DFT results

- an O vacancy near the interface of amorphous SiO2 on amorphous InGaZnO4 (model 2), 2.1 Å into the amorphous InGaZnO4 from interface 2, at a site bonded to 1 Ga + 2 In + 1 Zn: hybrid DFT (HSE06) (remark: one site in one model; a metastable level; the glass itself may hold the carrier; a charge may be bound only by the small cell; this method missed its lab check; includes rebonding) vertical level above valence band of amorphous InGaZnO4 (charge 0 to +1) 1.30 eV, relaxation energy after the vertical transition (charge 0 to +1) 1.30 eV, mass-weighted displacement ΔQ between the charge states (+1/0) 9.9 amu^½ Å
- interstitial H near the interface of amorphous Al2O3 on amorphous InGaZnO4, 0.5 Å into the amorphous InGaZnO4 from interface 1, bonded to 1 O at charge +1, bonded to 1 Ga + 1 Zn at charge -1: hybrid DFT (HSE06) (remark: one site in one model; one charge is only metastable; this method missed its lab check; includes rebonding) vertical level above valence band of amorphous InGaZnO4 (charge 0 to +1) 0.05 eV, relaxation energy after the vertical transition (charge 0 to +1) 6.06 eV, mass-weighted displacement ΔQ between the charge states (+1/0) 4.5 amu^½ Å